| compound | symmetry | functional | result |
|---|---|---|---|
| Sb2AsSe2 | C2/m | r2SCAN+rVV10 | gap slope with pressure -93.6 meV/GPa; calculated gap slope with log volume 2.80 eV; calculated least direct gap slope with log volume 2.93 eV; hydrostatic bulk modulus 29.9 GPa |
| Mg3Cu2 | R-3 | r²SCAN | electrons per atom (filled shells, Cu 3d) 9.9; band centre from the Fermi level (filled shells, Cu 3d) -3.30 eV |
| SrInAl | Ima2 | r²SCAN | mean Bader basin volume (Sr) 21.1 Å³; mean Bader basin volume (In) 34.1 Å³; mean Bader basin volume (Al) 27.1 Å³ |
| Ba4Ir | I4_1/amd | r²SCAN | magnetisation 0.014 T; spin polarisation at Fermi level -6 % |
| RbIn(SeO3)2 | Pnma | r²SCAN | bulk over shear modulus 1.73; longitudinal sound speed 3.79 km/s; transverse sound speed 2.16 km/s; mean sound speed 2.40 km/s; Debye temperature 277 K; minimum lattice thermal conductivity 0.68 W/(m K) |
| Sr3IO6 | R-3 | r²SCAN | mean Bader charge (Sr) 1.61 e; mean Bader charge (I) 3.05 e; mean Bader charge (O) -1.31 e |
| Ba2Sr5B4S13 | C2/c | r²SCAN | formation energy -1.70 eV per atom |
| WRh5Pt6 | Immm | r²SCAN | resistivity times mean free path along worst axis 10.7 ×10⁻¹⁶ Ω m² |
| Li3CrF6 | C2/c | r2SCAN+U | electron density of states mass 12 m_e; effective density of conduction states at 300 K 1e+21 per cm³; distance to the next conduction band of its spin 0.00 eV; distance to the conduction bottom of the other spin 0.85 eV; hole mass 34 m_e; hole density of states mass 12 m_e |
| La4YSc | Cmmm | r²SCAN | electrons per atom (filled shells, Sc 3d) 1.6; band centre from the Fermi level (filled shells, Sc 3d) -0.71 eV |
| Ba4CuRe2O12 | C2/m | r²SCAN | electron mass (along b) 3.5 m_e |
| ZrCo2Pt | P4/mmm | r²SCAN | site moments (Zr) -0.31 μB; site moments (Co) 1.32 μB; site moments (Pt) -0.04 μB |
| C14H8CuF4N4O4 | P-1 | r2SCAN+rVV10 | formation energy -0.46 eV per atom |
| SrAg2TeO6 | P21/c | r²SCAN | mean Bader basin volume (Ag) 15.9 Å³; mean Bader basin volume (Sr) 16.6 Å³; mean Bader basin volume (Te) 8.6 Å³; mean Bader basin volume (O) 13.2 Å³ |
| NH4GaBP2O8(OH) | P2_1/c | r²SCAN | elastic constant (C44) 28.0 GPa; elastic constant (C55) 30.3 GPa; elastic constant (C66) 51.6 GPa; elastic constant (C15) 18.0 GPa; elastic constant (C25) 15.9 GPa; elastic constant (C35) 14.6 GPa |
| Li5AgSe3 | C2/c | r²SCAN | energy above hull 9 meV/atom; cohesive energy 3.24 eV/atom; density 3.76 g/cm³ |
| K3La2YSe6 | C2/m | r2SCAN+rVV10 | energy above hull 6 meV/atom; cohesive energy 4.73 eV/atom; density 4.31 g/cm³ |
| Ca2Pd6Sn | P-3m1 | r²SCAN | states at the Fermi level per eV per atom of its element (Ca 3d) 0.17; states at the Fermi level per eV per atom of its element (Pd 4d) 0.18; states at the Fermi level per eV per atom of its element (Sn 5s) 0.068; states at the Fermi level per eV per atom of its element (Sn 5p) 0.38 |
| YAgW2O8 | P1 | r²SCAN | nearest neighbours (W–O) 1.77 Å; nearest neighbours (Ag–O) 2.19 Å; nearest neighbours (Y–O) 2.25 Å |
| BiCu2VO6 | P-1 | r2SCAN+U | electrons per atom (filled shells, Bi 6s) 1.8; band centre from the valence band top (filled shells, Bi 6s) -8.40 eV; electrons per atom (filled shells, Bi 6p) 1.3; band centre from the valence band top (filled shells, Bi 6p) -3.46 eV; electrons per atom (filled shells, Cu 3d) 9.2; band centre from the valence band top (filled shells, Cu 3d) -3.32 eV |
| K3La3HfSe8 | R-3m | HSE | calculated band gap 2.51 eV |
| Sc5RhPd4 | P4/mmm | r²SCAN | nearest neighbours (Sc–Rh) 2.80 Å; nearest neighbours (Sc–Pd) 2.84 Å |
| Cs2HBr | R3m | r2SCAN+rVV10 | hole mass (in the ab plane) 16 m_e; hole mass (along c) 20 m_e |
| Sr2Zn2O2TeSe | P3m1 | r²SCAN | hole mass (in the ab plane) 0.44 m_e |